With B3LYP, we obtain for the point defect Gd_La in LaCO (C2/m, #12) (substitution level 1/8) a calculated widest gap near the Fermi level of 5.006 eV, a calculated gap between filled and empty levels of 5.006 eV, a net spin moment of the cell of 7 μB and a largest spin moment on one atom of 6.934 μB.
With HSE06, we obtain for Si substituting for In (site 2 of 2) in In4AlSb5 (F222) (1 in 12) a calculated widest gap near the Fermi level of 0.425 eV and a calculated gap between filled and empty levels of 0.000 eV.
Calculations on Ga4AlP3Sb2 (Cm, #8) with HSE06 yield a calculated widest gap near the Fermi level of 1.195 eV and a calculated gap between filled and empty levels of 1.195 eV.
Calculations on S substituting for Se (next to 3 Sb) in Sn2Sb2Se5 (P-3m1) (20% S) with HSE06 yield a calculated widest gap near the Fermi level of 0.502 eV and a calculated gap between filled and empty levels of 0.502 eV.